Computed values

Compound; Symmetry; System; Method; Remark; Result
Sn2SiC; R3m; neutral Si vacancy, 28-atom cell; PBE; -; density of states within about 0.4 eV of the Fermi energy 0.156 states/eV per atom
indium antimonide-I; -; neutral In on the Sb site (InSb), 32-atom cell; PBE; doubtful: the moment doesn't fit the electron count, so bands are partly filled on this k-mesh; "total magnetic moment per cell 0.960 μB; largest local magnetic moment (spin contribution) 0.203 μB"
thortveitite-type cadmium pyroarsenate(110) surface; C2/m; 16.4 Å film; r²SCAN+rVV10; -; E_vac − E_VBM 7.58 eV
TiMoC; P3m1; neutral interstitial Ti (Ti_i), 27-atom cell, from the pure elements; LAK; doubtful: it includes the strain energy of another functional's geometry; E_f 7.41 eV